Simulation summary

Compound	Method	Remark	ρ [g cm⁻³]
amorphous aluminum hafnium oxynitride (Al0.92Hf0.08O0.616N0.616)	r2SCAN+rVV10	a learned potential made the glass	3.79
a-Se0.54S0.3Ge0.16	r2SCAN+rVV10	a learned potential made the glass	3.53